Calculated properties

formula; space group; case; method; remark; result
TaSiC2; Pmm2; -; rev-vdW-DF2; -; V/N 11.6 Å3/atom
CoPt2MnB2; Cm; -; DFT-PBEsol; -; "lattice parameter a 7.501 Å; b lattice parameter 4.513 Å; cell length c 5.299 Å; crystallographic density D_x 13.68 g cm⁻³; mean NN distance 2.106 Å; conventional unit cell angle β 134.6 degrees"
Ti4Co7Si6; Im-3m; on the lattice of Ti4Co7Ge6; DFT-PBE; -; DOS within ~0.4 eV of E_F 0.508 states/eV per atom
CoRu2Hf3As3; Amm2; +1.5% isotropic strain within the (001) plane; DFT-PBE; -; "DOS within ~0.2 eV of E_F 0.471 states/eV per atom; elastic strain energy 6.454 meV per atom; average in-plane normal stress (+ tensile, − compressive) 4.585 GPa"
Bi2S3; -; sheet, biaxial in-plane strain ε = +2%; DFT (LDA); -; ionization potential 6.02 eV
ZnAu3; Pm-3m; in the unit cell of Au3Cd; DFT-PBEsol; without LO-TO splitting; highest optical phonon frequency at Γ 120 cm⁻¹
InAlN2; P3m1; -; DFT-PBE; -; V/N 13.3 Å3/atom
Si6Ge3CSn2; P1; +3% (010) biaxial strain, out-of-plane dimension fixed; DFT-PBEsol; -; "elastic strain energy 21.75 meV per atom; average in-plane normal stress (+ tensile, − compressive) 5.256 GPa"
ordered Hf0.5Ti0.5GeO4; Cm; -; DFT-PBE; -; V/N 12.0 Å3/atom
Al4NbTi; Amm2; -; PET-OMAD-S (machine-learned potential); -; "G_VRH 70.99 GPa; polycrystalline Young's modulus (Hill) 175.1 GPa"
TaCrN2; P4/mmm; +1.5% biaxial strain in the (001) plane; optB86b-vdW; -; calculated E_g 0.00 eV
Mo2W2Nb; Cm; +3.6% isotropic strain within the (001) plane; PET-MAD-S 1.6 (machine-learned potential); -; "elastic strain energy 44.51 meV per atom; average in-plane normal stress (+ tensile, − compressive) 12.08 GPa"